DFT results

Cs2RbAg3Sb2 (R-3m); r²SCAN+rVV10; net magnetization: 0.00 μ_B/atom
BiO(N₃) (P4/nmm, no. 129); r²SCANh; net magnetization: 0.00 μ_B/atom
Ag₂HgGeTe₄ (I4̄2m, no. 121); r2SCAN; enthalpy of formation: -0.12 eV per atom
LuAgF₄ (P4/nbm, no. 125); HSE06; calculated minimum direct band gap: 4.68 eV
antiferrodistortive EuTiO₃; PBE; mass density: 6.85 g/cm3; decomposition energy (negative if stable): -36 meV atom⁻¹; cohesive energy per atom: 6.47 eV per atom; density of states at the Fermi energy: 0.53 per eV per atom [measured: EuTiO3 (perovskite type, Pm-3m): density = 6.952 g/cm³ (X-ray cell volume)]
AgZn2InTe4 (I-42m); HSE06; calculated minimum direct band gap: 1.47 eV
KBaF₃ (R3c, no. 161); r2SCAN; enthalpy of formation: -3.60 eV per atom
CeHgF6 (P21/m), no spin; r2SCAN; bulk modulus B: 70 GPa
Cr₃TiO₆ (P1, no. 1); r²SCAN+U; mass density: 4.99 g/cm3; decomposition energy (negative if stable): 19 meV atom⁻¹
orthorhombic CaGeO₃ perovskite; r2SCAN; mass density: 5.15 g/cm3; decomposition energy (negative if stable): 65 meV atom⁻¹; cohesive energy per atom: 5.37 eV per atom [measured: density = 5.17 g/cm³ (perovskite)]
Tc₂P₃ (C2/m, no. 12); r2SCAN; mass density: 6.69 g/cm3; decomposition energy (negative if stable): -6 meV atom⁻¹; cohesive energy per atom: 5.13 eV per atom; density of states at the Fermi energy: 0.27 per eV per atom
beta-Li₃VO₄; PBE; net magnetization: 0.00 μ_B/atom
PdNb₂S₆ (C2/m, no. 12); r²SCAN+rVV10; enthalpy of formation: -0.97 eV per atom
Ti6Hg2B (P-3m1); r2SCAN; bulk modulus B: 118 GPa
NaLiAl₂Te₄ (Pc, no. 7); HSE06; calculated minimum direct band gap: 3.30 eV; calculated band gap with SOC: 2.96 eV; mass density: 3.80 g/cm3; decomposition energy (negative if stable): 14 meV atom⁻¹
Cs₂NaMoF₆ (Fm3̄m, no. 225), gap: HSE06, wavelength: 589, thickness: 500; r²SCAN with independent particles and HSE06's gap, at 589 nm; refractive index at 589 nm (for photon energies below the direct gap): 1.56; refractive-index anisotropy Δn at 589 nm (when below the direct energy gap): 0.000
NiMnOF₂ (P1̄, no. 2); r²SCAN+U; calculated minimum direct band gap: 2.12 eV
FeSc₂O₄(OH) (P3m1, no. 156); r2SCAN; average volume per atom: 10.9 Å^3/atom
Ti₃V₂Zn₄B₁₀ (R3m, no. 160); PBE; shear modulus G: 125 GPa; Young's modulus E: 300 GPa
Ti₆Ga₂Al (P6₃/mmc, no. 194); r2SCAN; net magnetization: 0.00 μ_B/atom
Li₃AgTe₄F₂₀ (I4̄, no. 82); r²SCAN+D4; enthalpy of formation: -2.40 eV per atom
Pt₄Sb₃TeCl (Pm, no. 6); r2SCAN; net magnetization: 0.00 μ_B/atom
Mn2FePd6Zn (I-4m2); r2SCAN; decomposition energy (negative if stable): 68 meV atom⁻¹; density of states at the Fermi energy: 0.41 per eV per atom
Li₂MnOS (I4/mmm, no. 139); r2SCAN; mass density: 3.17 g/cm3; decomposition energy (negative if stable): 16 meV atom⁻¹; cohesive energy per atom: 4.09 eV per atom
Ta₂MnFe₃ (P6₃/mmc, no. 194); r2SCAN; μ0H_a (r2SCAN, self-consistent): -64.4 T; κ (magnetic hardness, r2SCAN, self-consistent): 0.00; self-consistent r2SCAN energy-product limit: 0 kJ/m³; r2SCAN saturation magnetization μ_0M_s: 0.30 T
Ba₂AsP₅ (P1, no. 1); HSE06; calculated band gap E_g: 0.42 eV
CsBiO₂ (P2₁/c, no. 14); r2SCAN; calculated band gap E_g: 2.85 eV
Cs3ZnBr5 (I4/mcm); r²SCAN+rVV10; average volume per atom: 37.7 Å^3/atom
CsMnHP₃O₁₀ (C2, no. 5); r²SCAN+U; enthalpy of formation: -2.33 eV per atom
pyrochlore Lu2V2O7 (Fd-3m); PBE0; enthalpy of formation: -3.15 eV per atom
Ag₂MnWO₆ (Fm3̄m, no. 225); r2SCAN; net magnetization: 0.00 μ_B/atom
WMoSi₄ (P4/mmm, no. 123); r2SCAN; net magnetization: 0.00 μ_B/atom